Calculated properties

Compound  Space group  Theory  Shear modulus μ [GPa]  E-modulus [GPa]
CaRe2O8  P-3m1  r²SCAN+rVV10  18  44